First-principles data

B2GP-PLYP-D3(BJ)//ωB97X-D3(BJ) run on gas-phase ion-pair formation e⁻ + SiEt(NMe2) → SiEt⁻ + NMe2⁺ (rearranged) + e⁻ (remark: not checked against measurements) finished: 0 K thermochemical limit for the reaction = 8.91 eV
PBE0-D3(BJ)//ωB97X-D3(BJ) run on the gas-phase ion-pair formation e⁻ + SbMe2(OiPr) → SbMe2⁻ + OiPr⁺ (rearranged) + e⁻ (remark: not checked against measurements) finished: 0 K thermochemical limit for the reaction = 7.75 eV
r²SCAN-D4//ωB97X-D3(BJ) run on the gas-phase ion-pair formation e⁻ + Sc(OEt)3 → Sc(OEt)2⁺ + OEt⁻ + e⁻ (remark: not checked against measurements) finished: 0 K thermochemical limit for the reaction = 8.66 eV
CCSD(T)//ωB97X-D3(BJ) run on the gas-phase ion-pair formation e⁻ + CHF2CF2CHF2 → CHF2CF2CHF⁺ + F⁻ + e⁻, parent molecule: 1,1,2,2,3,3-hexafluoropropane (remark: not checked against measurements) finished: 0 K thermochemical limit for the reaction = 10.92 eV
CCSD(T)//ωB97X-D3(BJ) run on gas-phase ion-pair formation e⁻ + CuCl(thf) → CuCl⁻ + THF⁺ + e⁻, thf: tetrahydrofuran (remark: not checked against measurements) finished: 0 K thermochemical limit for the reaction = 9.76 eV
CCSD(T)//ωB97X-D3(BJ) run on gas-phase dissociative ionization e⁻ + FeCp(CO) → FeCp + CO⁺ + 2 e⁻ (remark: not checked against measurements; some of this molecule's thresholds have a large triples correction; a ground state's spin is unsure) finished: 0 K thermochemical limit for the reaction = 15.76 eV
PBE0-D3(BJ)//ωB97X-D3(BJ) run on the gas-phase dissociative electron attachment e⁻ + Co(vtms)(CO)(NO) → Co(vtms)(NO)⁻ + CO, vtms: vinyltrimethylsilane (remark: not checked against measurements) finished: 0 K thermochemical limit for the reaction = 0.64 eV
ωB97M-V//ωB97X-D3(BJ) run on gas-phase ion-pair formation e⁻ + Ti(NMe2)(OH) → Ti(OH)⁻ + NMe2⁺ (rearranged) + e⁻ (remark: not checked against measurements) finished: 0 K thermochemical limit for the reaction = 8.49 eV
r²SCAN-D4//ωB97X-D3(BJ) run on gas-phase dissociative ionization e⁻ + TaCl2(NMe2) → TaCl2 + NMe2⁺ (rearranged) + 2 e⁻ (remark: not checked against measurements; a ground state's spin is unsure) finished: 0 K thermochemical limit for the reaction = 9.90 eV
CCSD(T)//ωB97X-D3(BJ) run on gas-phase ion-pair formation e⁻ + SnMe2(iPr) → SnMe(iPr)⁺ + CH3⁻ + e⁻ (remark: not checked against measurements) finished: 0 K thermochemical limit for the reaction = 9.06 eV
CCSD(T)//ωB97X-D3(BJ) run on gas-phase dissociative electron attachment e⁻ + InMe2(NEtMe) → InMe2⁻ + NEtMe (remark: not checked against measurements) finished: 0 K thermochemical limit for the reaction = 1.48 eV
r²SCAN-D4//ωB97X-D3(BJ) run on dissociative attachment of an electron to an isolated WOCl₄(py) molecule to give WCl₄(py) and an atomic oxygen anion, py: pyridine (remark: not checked against measurements) finished: 0 K thermochemical limit for the reaction = 4.60 eV
B2GP-PLYP-D3(BJ)//ωB97X-D3(BJ) run on gas-phase dissociative electron attachment e⁻ + ScCl2(NMe2) → ScCl(NMe2)⁻ + Cl (remark: not checked against measurements) finished: 0 K thermochemical limit for the reaction = 4.52 eV
CCSD(T)//ωB97X-D3(BJ) run on gas-phase dissociative electron attachment e⁻ + MoCl3(NMe2) → MoCl3⁻ + NMe2 (remark: not checked against measurements; a large triples correction) finished: 0 K thermochemical limit for the reaction = 0.49 eV
B2GP-PLYP-D3(BJ)//ωB97X-D3(BJ) run on ionizing electron–Cr(C₂H₄)(CO)₅ collision in the gas phase that yields the Cr(C₂H₄)(CO)₄ cation, a neutral CO fragment and 2 free electrons (remark: not checked against measurements; the double hybrid and the other functionals disagree; a ground state's spin is unsure; spin-contaminated) finished: 0 K thermochemical limit for the reaction = 10.47 eV
PBE0-D3(BJ)//ωB97X-D3(BJ) run on free-molecule process WCl₅(thf) + e⁻ → WCl₄(thf)⁺ + Cl⁻ + e⁻, thf: tetrahydrofuran (remark: not checked against measurements) finished: 0 K thermochemical limit for the reaction = 6.50 eV
B2GP-PLYP-D3(BJ)//ωB97X-D3(BJ) run on gas-phase dissociative electron attachment e⁻ + GaH₂(hmds) → GaH₂⁻ + hmds, hmds: bis(trimethylsilyl)amido (remark: not checked against measurements) finished: 0 K thermochemical limit for the reaction = 3.21 eV
B2GP-PLYP-D3(BJ)//ωB97X-D3(BJ) run on the gas-phase dissociative ionization e⁻ + YCp2(SiH3) → YCp(SiH3) + Cp⁺ + 2 e⁻ (remark: not checked against measurements) finished: 0 K thermochemical limit for the reaction = 13.09 eV
ωB97M-V//ωB97X-D3(BJ) run on gas-phase dissociative ionization e⁻ + Ge(MeCp)2 → Ge(MeCp) + MeCp⁺ + 2 e⁻ (remark: not checked against measurements; a ground state's spin is unsure) finished: 0 K thermochemical limit for the reaction = 10.71 eV
r²SCAN-D4//ωB97X-D3(BJ) run on gas-phase dissociative ionization e⁻ + Pt(CO)2(thf) → Pt(CO)(thf) + CO⁺ + 2 e⁻, thf: tetrahydrofuran (remark: not checked against measurements) finished: 0 K thermochemical limit for the reaction = 14.93 eV
PBE0-D3(BJ)//ωB97X-D3(BJ) run on Cr(C₆H₆)(CO)₂⁻ formation through loss of neutral CO in DEA to gaseous Cr(C₆H₆)(CO)₃ (remark: not checked against measurements; the double hybrid and the other functionals disagree) finished: 0 K thermochemical limit for the reaction = 1.03 eV
CCSD(T)//ωB97X-D3(BJ) run on process MoCl₄(OH)(g) + e⁻ → MoCl₃(OH)(g) + Cl⁺(g) + 2e⁻ (remark: not checked against measurements; some of this molecule's thresholds have a large triples correction) finished: 0 K thermochemical limit for the reaction = 15.13 eV
r²SCAN-D4//ωB97X-D3(BJ) run on gas-phase dissociative ionization e⁻ + ScCl₃(py) → ScCl₂(py)⁺ + Cl + 2 e⁻, py: pyridine (remark: not checked against measurements) finished: 0 K thermochemical limit for the reaction = 11.01 eV
ωB97M-V//ωB97X-D3(BJ) run on gas-phase dissociative ionization e⁻ + Cu(nacnac)(PF3) → Cu(nacnac)⁺ + PF3 + 2 e⁻, nacnac: N,N'-dimethyl-2,4-pentanediiminato (remark: not checked against measurements) finished: 0 K thermochemical limit for the reaction = 7.83 eV